Simulation summary

- ZrSi3C4 [P3m1]: MACE-MPA-0 (machine-learned potential) lowest q = 0 optical phonon frequency ν_opt (minus sign if imaginary) 68.79 cm-1